DFT results

Formula & Space group & Theory & Result \\
\hline
tetragonal Sc$_{2}$BC$_{2}$(1 1 0) surface & I4/mmm & the study of adsorption in HSE06+D4 (starting from r2SCAN's structures) & adsorption energy ΔE_H calculated with HSE06+D4 -0.75 eV; HSE06-D4 adsorption energy of CO -1.61 eV; E$_{ads}$(H) − E$_{ads}$(CO) (HSE06+D4) 0.87 eV \\
tetragonal MnIn$_{2}$I$_{4}$(0 0 1) surface & I-42m & the study of adsorption in HSE06+D4 (starting from r2SCAN's structures) & adsorption energy ΔE_H calculated with HSE06+D4 1.33 eV \\
triclinic Ga$_{2}$Al$_{5}$IrO$_{12}$(1 0 0) surface & P-1 & the study of adsorption in HSE06+D4 (starting from r2SCAN's structures) & adsorption energy ΔE_H calculated with HSE06+D4 1.96 eV \\
tetragonal Ta$_{4}$Ru$_{3}$Pd$_{2}$(0 0 1) surface & I4/mmm & the study of adsorption in HSE06+D4 (starting from r2SCAN's structures) & adsorption energy ΔE_H calculated with HSE06+D4 -0.24 eV; HSE06-D4 adsorption energy of CO -0.93 eV; E$_{ads}$(H) − E$_{ads}$(CO) (HSE06+D4) 0.69 eV \\